Simulation summary

Calculations on tetragonal CaGeN (space group P4/nmm) with SCAN yield a N(E) within ~0.2 eV of EF of 0.163 states/eV per atom. Calculations on rhombohedral Mo2TaVC4 (space group R-3m) (keeping the Ti2TaVC4 lattice) with HSE06 yield a N(E) within ~0.2 eV of EF of 0.397 states/eV per atom. With HSE06, we obtain for cubic Pd (palladium) (space group Fm-3m) (-0.8% [111] uniaxial strain) a N(E) within ~0.2 eV of EF of 1.488 states/eV per atom, a ⟨vF⟩ of 3.775 10⁵ m/s, a strain energy per atom of 0.371 meV atom⁻¹ and a uniaxial stress (+ tensile, − compressive) of -1.087 GPa. Calculations on RhGa3 (space group Pm-3m) with SCAN yield a N(E) within ~0.2 eV of EF of 0.550 states/eV per atom. Calculations on orthorhombic WRu2Cu (space group Cmcm) with optB88-vdW yield a N(E) within ~0.2 eV of EF of 0.758 states/eV per atom. Calculations on tetragonal TiTa2W5 (space group I4/mmm) with WC yield a N(E) within ~0.2 eV of EF of 0.820 states/eV per atom. With HSE06, we obtain for monoclinic Ta4CN (space group C2/m) a N(E) within ~0.2 eV of EF of 0.326 states/eV per atom. Calculations on CdSnZn2Te4 (space group C2/m) (+3% biaxial strain in the (010) plane, other dimensions held) with HSE06 yield a N(E) within ~0.2 eV of EF of 0.122 states/eV per atom, a strain energy per atom of 16.86 meV atom⁻¹ and an average in-plane stress (tensile positive) of 3.125 GPa. Calculations on hexagonal ZnAl2B6 (space group P6/mmm) (keeping the MgAl2B6 lattice) with LDA yield a N(E) within ~0.2 eV of EF of 0.105 states/eV per atom. With BEEF-vdW, we obtain for tetragonal BaMg2Ge2 (space group I4/mmm) a N(E) within ~0.2 eV of EF of 0.344 states/eV per atom. Calculations on tetragonal InSc (space group P4/mmm) with optPBE-vdW yield a N(E) within ~0.2 eV of EF of 1.002 states/eV per atom, a direction-averaged Drude plasma frequency of 3.689 eV, a free-carrier plasma energy in the ab plane of 3.703 eV, a Drude plasma frequency for light polarized along c of 3.659 eV, a direction-averaged ρλ of 15.63 10⁻¹⁶ Ω m² and a ρλ figure of merit for basal-plane transport of 15.96 10⁻¹⁶ Ω m². With r2SCAN, we obtain for Ta2W4Nb (space group R-3m) (remark: doubtful: the average over energy may be far from the value at the Fermi level itself, and can even change the other way) a N(E) within ~0.2 eV of EF of 0.585 states/eV per atom. With HSE06, we obtain for orthorhombic W5Ag (space group Cmmm) (under biaxial strain of -1% in the (001) plane) a N(E) within ~0.2 eV of EF of 0.488 states/eV per atom, a strain energy per atom of 5.122 meV atom⁻¹ and an average in-plane stress (tensile positive) of -5.390 GPa. Calculations on orthorhombic RuWO5 (space group Amm2) with HSE06 yield a N(E) within ~0.2 eV of EF of 0.167 states/eV per atom. With HSE06, we obtain for IrB3 (space group P-6m2) a N(E) within ~0.2 eV of EF of 0.284 states/eV per atom and a ⟨vF⟩ of 7.343 10⁵ m/s. Calculations on B2 VRu (space group Pm-3m) (+3% [111] uniaxial strain) with r2SCAN yield a N(E) within ~0.2 eV of EF of 1.567 states/eV per atom, a ⟨vF⟩ of 3.094 10⁵ m/s, a strain energy per atom of 9.385 meV atom⁻¹ and a uniaxial stress (+ tensile, − compressive) of 7.347 GPa.